DFT results

compound	space group	functional	result
Mg-Pd-Cu compound Mg<sub>4</sub>Pd<sub>5</sub>Cu	#123	r2SCAN	interband ε2 (0.5 eV) 69; interband ε2 (0.75 eV) 36; interband ε2 (1 eV) 22; interband ε2 (1.25 eV) 17; interband ε2 (1.5 eV) 15; interband ε2 (2 eV) 10
rubidium zinc plutonium selenide (RbZnPuSe<sub>3</sub>)	#63	r²SCAN+rVV10	electron mass (along c) 1.9 m_e; electron mass (along a) 5.5 m_e
Ba-Rh-Ag-Bi compound Ba<sub>2</sub>Rh<sub>3</sub>AgBi<sub>4</sub>	#115	r²SCAN+rVV10	energy of formation -0.49 eV per atom
barium gallium oxide (Ba<sub>6</sub>Ga<sub>5</sub>O)	#167	r2SCAN	mean Bader charge (Ba) 1.11 e; mean Bader charge (Ga) -1.03 e; mean Bader charge (O) -1.48 e
SrS3O10	P21/c	r2SCAN	field gradient Vzz (Sr) 2.51 ×10²¹ V/m²; field gradient's asymmetry (Sr) 0.85; quadrupole coupling size (Sr) 18.5 MHz; highest NQR line (Sr) 2.90 MHz
BaPt4In6	P-6m2	r2SCAN	permittivity at 633 nm (ε1) -10; permittivity at 633 nm (ε2) 16
HfCoB4	Cmmm	r2SCAN	volume 8.6 Å³ per atom
CuMoO4	P-1	HSE06	computed band gap 3.67 eV